Ge(100)-(2×1), with one H on each dimer atom, surface Ge atom (bonded to 3 Ge, and to O of the adsorbate; 0.1 Å below the adsorbate-free surface's top heavy atom) beside reacted O3 (turned into HO3 (with H from the slab, on Ge)), coverage 0.78 per nm² | PBEsol ΔSCF on r2SCAN+rVV10 geometries (remark: a 3p hole stands in for the 3d one; other products may be lower) | Ge 3d5/2 BE (vs. E_vac of the adsorbate-free surface, one-point calibration to experiment) 34.12 eV | binding energy offset of the germanium 3d5/2 photoemission peak from the substrate's own peak 0.41 eV